| crystal | system | theory | minimum Wiberg bond order between Nb and a carboxyl O of the ligand | maximum Nb–O(carboxyl) Wiberg bond index (WBI) | WBI(Nb–O_oxo) | smallest Nb–O(water) Wiberg bond index (WBI) | largest Nb–O(water) Wiberg bond index |
|---|---|---|---|---|---|---|---|
| uncharged aqueous species [NbO(C3H2O4)(C3H3O4)(H2O)2] | distorted pentagonal bipyramidal, singlet, ligand bound by 4 carboxyl O, protonated at carboxyl O; ligand, in any protonation state: malonate | ωB97M-V/SMD//B3LYP-D4 with no outer waters | 0.38 | 0.61 | 1.96 | 0.21 | 0.34 |